DFT results

Formula & Symmetry & Theory & Remark & Result \\
\hline
Ti-Ir compound TiIr & Cmmm & r2SCAN+rVV10 & - & density of states within about 0.2 eV of the Fermi level 0.646 states/eV per atom; mean Fermi velocity 3.744 10⁵ m/s \\
yttrium tantalum germanide YTa$_{2}$Ge$_{2}$ & I4/mmm & r2SCAN & doubtful: the average over energy may be far from the value at the Fermi level itself, and can even change the other way & density of states within about 0.2 eV of the Fermi level 0.268 states/eV per atom \\
hafnium molybdenum silicide Hf$_{3}$MoSi$_{2}$ & Cmmm & HSE06 & - & density of states within about 0.2 eV of the Fermi level 0.553 states/eV per atom \\
PtRh2ErB & No. 123 & PBEsol & - & density of states within about 0.2 eV of the Fermi level 1.468 states/eV per atom; spin polarisation near the Fermi level -86.93 %; largest spin moment on one atom 2.722 μB \\